First-principles data

compound & system & method & remark & overall electronic energy barrier (w/o ZPVE) [eV] \\
\hline
inward diffusion of H at the stepped Rh(211) surface & 1.4 H atoms/nm², from its most stable site up to 2.15 Å deep to that 2.15 to 4.3 Å deep & BEEF-vdW on rescaled rev-vdW-DF2 geometries & the same calculation in rev-vdW-DF2 missed its lab check & 0.50 \\